Calculated properties

The (100) facet of Y5CS5 (C2/m, No. 12) (11.5 Å slab) was studied in GGA-PBEsol, where its surface energy σ equals 1.4 J m⁻². Within r²SCAN, the (100) surface of HfNb4N5 (I4/m) (14.1 Å film) is found to have a surface energy σ of 1.9 J m⁻². The (110) facet of NbW4Mo (Amm2, No. 38) (7.8 Å slab) was studied in r2SCAN+SOC (remark: doubtful: it includes the strain energy of another functional's geometry), where its surface energy σ equals 3.6 J m⁻². Within PET-OMat-S (machine-learned potential), the (110) facet of MgNiSi (Pnma, No. 62) (10.1 Å slab) is found to have a surface energy σ of 1.6 J m⁻². The (11-20) surface of CaHfN2 (R-3m) (11.4 Å film) was studied in HSE12s (remark: doubtful: it includes the strain energy of another functional's geometry), where its surface energy σ equals 2.3 J m⁻². The (11-20) surface of Cd4ZnSeTe4 (R3m) (6.7 Å film) was studied in LDA (remark: doubtful: it includes the strain energy of another functional's geometry), where its surface energy σ equals 0.4 J m⁻². The (101) facet of Mg3AuAg2 (P4/mmm, No. 123) (9.3 Å slab) was studied in EAM (force field), where its surface energy σ equals 0.7 J m⁻². Within OFR2, the (100) facet of NiTi (Pnma, No. 62) (10.2 Å slab) (remark: doubtful: it includes the strain energy of another functional's geometry) is found to have a surface energy σ of 2.3 J m⁻².